Formula	Symmetry	Theory	Real part of the dielectric function at 633 nm	Dielectric loss factor ε″ at 633 nm wavelength
orthorhombic BMg2Rh2	Cmmm	r²SCAN	0.41	14